{"formula": "HfV₄Si₃", "sg": "I4/mcm", "xc": "PET-OMAD-S (machine-learned potential)", "Hill shear modulus [GPa]": 97.40, "isotropic Young's modulus in the Voigt–Reuss–Hill (VRH) scheme [GPa]": 245.6, "C11 [GPa]": 370.5, "C12 [GPa]": 94.12, "C13 [GPa]": 86.18, "C33 [GPa]": 279.9}
{"formula": "In₉Al₂GaTe₃Se₉", "sg": "P31m", "case": "+1% (0001) biaxial strain", "xc": "PBE+D3(BJ)", "average electron effective mass [m0]": 0.08}